r2SCAN+rVV10 gives LiZr4S7 (P-3m1) a density of 4.10 g/cm³, an energy above competing phases of 68 meV/atom, a cohesive energy of 5.70 eV/atom and a states at Fermi level of 0.37 per eV per atom.
r2SCAN predicts that LiCaSn (P-6m2) has a density of 3.67 g/cm³, an energy above competing phases of -4 meV/atom and a states at Fermi level of 0.35 per eV per atom.